Simulation summary

* NbSi2 in Cmcm, ε_biax = +1.2% in the (001) plane: MACE-MPA-0 (machine-learned potential) lowest zone-center optical phonon frequency (negative if imaginary) 67.12 1/cm
* ZnCdAl2I8 in P1: SevenNet-l3i5+D3(BJ) (machine-learned potential) formation energy from the elements -0.84 eV per atom
* BaLaNO in R3m: ωB97X volume 20.4 Å3/atom
* La2CoCuC in P4/mmm: r²SCAN calculated bandgap energy 0.00 eV
* WSe3 in Im-3, ε_biax = -1% in the (001) plane: GGA-PBEsol lowest zone-center optical phonon frequency (negative if imaginary) 88.94 1/cm
* Cu2ZnGeSeS3 in Cm: GGA-PBEsol formation energy from the elements -0.45 eV per atom
* Sc2BiGaO in P4/mmm: HSE06 calculated bandgap energy 0.00 eV
* Sn3S5Se in P31m, ε_biax = -1.5% in the (0001) plane: rVV10 ΔE vs. the undeformed cell 4.430 meV atom⁻¹, mean in-plane normal stress in the tension-positive convention -2.007 GPa
* AlSbO4 in P2/c, on the lattice of AlVO4: DD-RSH-CAM+SOC calculated minimum direct energy gap 7.186 eV
* V3C4 in Immm: RPA@r²SCAN (remark: doubtful: the cell's symmetry or starting geometry may have kept it from a lower structure) formation energy from the elements 0.41 eV per atom
* ScTaN2O in Pmc21: r²SCAN hole conductivity effective mass (directional harmonic mean) 0.690 m₀
* Zr8Pd in I4/mmm: optB88-vdW density of states within about 0.2 eV of the Fermi energy 1.389 states/eV per atom